## LiSc2Te3 in #71
r²SCAN+rVV10 results
partial DOS of Sc 3d states at EF per eV and Sc atom: 1.15
partial DOS of Te 5s states at EF per eV and Te atom: 0.002
partial DOS of Te 5p states at EF per eV and Te atom: 0.064

## Zr5VRu4 in #123
DFT (r2SCAN) results
partial DOS of Zr 4d states at EF per eV and Zr atom: 0.31
partial DOS of V 3d states at EF per eV and V atom: 0.39
partial DOS of Ru 4d states at EF per eV and Ru atom: 0.18

## Fr2NaI in #123
r²SCAN+rVV10 results
partial DOS of I 5p states at EF per eV and I atom: 0.041

## La4Rh2Au5 in #10
DFT (r2SCAN) results
partial DOS of La 5d states at EF per eV and La atom: 0.67
partial DOS of La 4f states at EF per eV and La atom: 0.063
partial DOS of Rh 4d states at EF per eV and Rh atom: 0.30
partial DOS of Au 5d states at EF per eV and Au atom: 0.045

## Ti2C in #164
DFT (r2SCAN) results
partial DOS of Ti 3d states at EF per eV and Ti atom: 0.74
partial DOS of C 2p states at EF per eV and C atom: 0.081

## Sc2MgPt2 in #71
DFT (r2SCAN) results
partial DOS of Sc 3d states at EF per eV and Sc atom: 1.18
partial DOS of Pt 5d states at EF per eV and Pt atom: 0.12

## Ba2MnPt3Sn4 in P-4m2
DFT (r2SCAN) results
partial DOS of Ba 5d states at EF per eV and Ba atom: 0.43
partial DOS of Mn 3d states at EF per eV and Mn atom: 0.39
partial DOS of Pt 5d states at EF per eV and Pt atom: 0.26
partial DOS of Sn 5s states at EF per eV and Sn atom: 0.035
partial DOS of Sn 5p states at EF per eV and Sn atom: 0.49

## La4Co2Ag5 in P2/m
DFT (r2SCAN) results
partial DOS of La 5d states at EF per eV and La atom: 0.97
partial DOS of La 4f states at EF per eV and La atom: 0.099
partial DOS of Co 3d states at EF per eV and Co atom: 0.82
partial DOS of Ag 4d states at EF per eV and Ag atom: 0.038

## Hf2Fe3Si4 in #64
DFT (r2SCAN) results
partial DOS of Hf 5d states at EF per eV and Hf atom: 0.42
partial DOS of Fe 3d states at EF per eV and Fe atom: 0.67
partial DOS of Si 3p states at EF per eV and Si atom: 0.11

## Ag2Au2In in #12
DFT (r2SCAN) results
partial DOS of Ag 4d states at EF per eV and Ag atom: 0.041
partial DOS of Au 5d states at EF per eV and Au atom: 0.073
partial DOS of In 5s states at EF per eV and In atom: 0.14
partial DOS of In 5p states at EF per eV and In atom: 0.40

## PtTe2 in #63
r²SCAN+rVV10 results
partial DOS of Pt 5d states at EF per eV and Pt atom: 0.22
partial DOS of Te 5s states at EF per eV and Te atom: 0.025
partial DOS of Te 5p states at EF per eV and Te atom: 0.32

## Sc2Ag in #139
DFT (r2SCAN) results
partial DOS of Sc 3d states at EF per eV and Sc atom: 0.93
partial DOS of Ag 4d states at EF per eV and Ag atom: 0.087

## ordered NiSe0.75S0.25 in #31
DFT (r2SCAN) results
partial DOS of Ni 3d states at EF per eV and Ni atom: 0.79
partial DOS of Se 4p states at EF per eV and Se atom: 0.57
partial DOS of S 3p states at EF per eV and S atom: 0.25

## SrRu2Si2 in #139
DFT (r2SCAN) results
partial DOS of Sr 4d states at EF per eV and Sr atom: 0.29
partial DOS of Ru 4d states at EF per eV and Ru atom: 0.42
partial DOS of Si 3p states at EF per eV and Si atom: 0.24

## GdLuCu2Ge2 in #156
DFT (r2SCAN) results
partial DOS of Gd 5d states at EF per eV and Gd atom: 0.27
partial DOS of Gd 4f states at EF per eV and Gd atom: 0.011
partial DOS of Lu 5d states at EF per eV and Lu atom: 0.23
partial DOS of Lu 4f states at EF per eV and Lu atom: 0.001
partial DOS of Cu 3d states at EF per eV and Cu atom: 0.058
partial DOS of Ge 4s states at EF per eV and Ge atom: 0.004

## RhAuZn2 in #123
DFT (r2SCAN) results
partial DOS of Rh 4d states at EF per eV and Rh atom: 0.28
partial DOS of Au 5d states at EF per eV and Au atom: 0.024
partial DOS of Zn 3d states at EF per eV and Zn atom: 0.005